According to RPBE//rev-vdW-DF2, the elementary step CH3N(C)CH2CN(CH3)CH3* + O* → CH3N(C)CH2CN(CH2)CH3* + OH* on Ni(111) (remark: not checked against measurements) has a reaction energy (each species adsorbed separately) of 0.25 eV.